We ran PBE+U on Li6MnV2F18 (#1) and found that its magnetization M is 0.1 μB per atom.